Calculated properties

compound  symmetry  functional  result
BaCa₂Sn₃  Cmcm  r2SCAN meta-GGA  volume 33 Å³/atom
alpha-Be₁₇Ti₂  -  r2SCAN meta-GGA  magnetic moment 0.0 μB/atom